Calculated properties

The (111) surface of Au in Im-3m (8.4 Å film) was studied in PBE+SOC, where its density of states within about 0.2 eV of the Fermi level equals 0.398 states/eV per atom. Within LDA, trigonal TaNBr in #156 is found to have a volume of 16.4 Å³/atom. Within LDA, the (1 0 0) face of monoclinic MoAs2 in #12 (slab thickness = 15.8 Å) (remark: doubtful: it includes the strain energy of another functional's geometry) is found to have a surface energy of 1.51 J/m2. NiAs-type SnCu was studied in GGA-PBEsol, where its density of states within about 0.4 eV of the Fermi level equals 0.299 states/eV per atom. The (11-20) face of rhombohedral B2NP in #160 (slab thickness = 4.3 Å) was studied in GGA-PBEsol, where its mean distance to the nearest neighbour equals 1.610 Å, its distance between the film's outermost nuclei equals 3.603 Å and its shortest distance between two atoms equals 1.443 Å. monoclinic MoSSe in #8 was studied in r²SCAN+D3(BJ), where its volume equals 19.2 Å³/atom. Within PBE+D3(BJ)+SOC, the (1 1 0) face of zinc-blende MgSe in #216 (slab thickness = 4.2 Å) is found to have a calculated smallest direct gap of 3.101 eV. Experimentally, bulk MgSe (zinc blende, F-43m) has a band gap of 4.05 eV (300 K). A 2D form of monoclinic SnSSe in #10 (2-layer) was studied in PET-OMAD-S+D3(BJ) (machine-learned potential), where its cleavage energy equals 0.57 J/m2. V_N (q = 0) (next to 3 Si) in hexagonal ordered Ge1.5Si1.5N4 in #174 (supercell size: 28 atoms) was studied in GGA-PBEsol (remark: doubtful), where its net spin moment of the cell equals 0.407 μB and its largest spin moment on one atom equals 0.042 μB. Within rSCAN, the (0 1 0) face of thenardite (Na2SO4) (slab thickness = 7.3 Å) is found to have an ionization energy of 6.74 eV. C_N (site 4 of 8) in monoclinic GeSi2N4 in #6 (6.25% C doping) was studied in GGA-PBE, where its net spin moment of the cell equals 1 μB and its largest spin moment on one atom equals 0.700 μB. The (10-10) surface of wurtzite AlAs in P63mc (7.0 Å film) was studied in SevenNet-l3i5 (machine-learned potential), where its surface energy equals 0.61 J/m2. Within GGA-PBE, trigonal ordered CdSe0.5Te0.5 in #156 is found to have a volume of 33.2 Å³/atom. Within PET-OMat-S+D3(BJ) (machine-learned potential), Ge_Al in rhombohedral ordered In0.5GaAl0.5O3 in #146 (1 of 4 replaced) is found to have a substitution energy of 4.20 eV. Within MACE-MPA-0 (machine-learned potential), monoclinic Na6BiSbO8 in #3 is found to have an elastic Debye temperature of 405.0 K. Within GGA-PBEsol, trigonal BaSr2ZrTi2O9 in #164 is found to have a volume of 12.8 Å³/atom. The (1 0 1) face of tetragonal Ba3Sc2O6 in #139 (slab thickness = 8.1 Å) was studied in r²SCAN+rVV10, where its calculated smallest direct gap equals 3.174 eV. Within GGA-PBEsol, a neutral Al vacancy (next to 4 P) in Ga6Al2P7As in P3m1 (48-atom cell, from the pure elements) is found to have a formation energy of 4.79 eV. A (100) film of ZrTiSi2 (about 7 Å thick (on the ordered crystal's own axes), with Ta for the outermost Ti) was studied in GGA-PBEsol, where its density of states within about 0.2 eV of the Fermi level equals 0.645 states/eV per atom. Sc_Zr in MgZn2-type ZrOs2 (1 of 12 replaced) was studied in r²SCAN, where its density of states within about 0.4 eV of the Fermi level equals 0.858 states/eV per atom. The (1 0 0) face of orthorhombic HgZn2Se3 in #44 (slab thickness = 6.1 Å) was studied in HSE06@PBE, where its calculated smallest direct gap equals 2.337 eV. Within GGA-PBE, v_Mg (q = 0) (site 1 of 2) in orthorhombic ordered Mg0.25Cd0.5Zn0.125Hg0.125Te in #44 (supercell size: 32 atoms) (remark: doubtful: the moment doesn't fit the electron count, so bands are partly filled on this k-mesh) is found to have a net spin moment of the cell of 0.747 μB and a largest spin moment on one atom of 0.084 μB. Within r²SCAN+D3(BJ), a 2D form of tetragonal Bi2OS2 in #129 (2-layer) is found to have a mean distance to the nearest neighbour of 2.494 Å, a height between the outermost atoms of 24.82 Å and a mean spacing of the layers of 13.91 Å. Within LDA, monoclinic ordered Hf0.4Ti0.6N in #12 is found to have a density of states within about 0.4 eV of the Fermi level of 0.396 states/eV per atom.